Computed values

| Compound | Symmetry | Case | Functional | Strain energy [meV per atom] | σ (uniaxial, tension positive) [GPa] |
|---|---|---|---|---|---|
| HgZnSeS | Cc | +1.2% uniaxial strain along [010] | Stillinger-Weber (force field) | 0.842 | 0.897 |